Simulation summary

crystal, space group, case, functional, remark, result
amorphous phase of In-Ga-Zn-O with 2:1:3 cation stoichiometry, -, "Zn atom (bonded to 4 O; 3.69 Å from the defect) at interstitial H (charge -1; as a hydroxyl; nearest metals Zn at 2.5 Å, Zn at 2.6 Å, Zn at 2.6 Å, Ga at 2.7 Å and In at 2.7 Å)", r²SCAN, "such values missed their lab check; a learned potential made the glass; it may ionize in a larger cell; metals trap two of the electrons, and in HSE06 such forms are almost never as stable as charge +1", nuclear quadrupole coupling constant C_Q of ⁶⁷Zn 12.5 MHz; η_Q 0.88
α-Al2O3, R-3c, "C–Ga defect pair (C_O–Ga_Al), charge -1, spin 1/2, about C1 symmetry, nucleus: Al with 5 O at 1.87 to 2.08 Å and 1 C at 1.97 Å, 1.97 Å from the atom with the most spin", DD-PBE0 on HSE06 geometries, -, aluminum-27 nuclear quadrupole coupling eQV_zz/h -10.4 MHz; integrated spin magnetization in the atom's Voronoi volume 0.040 electrons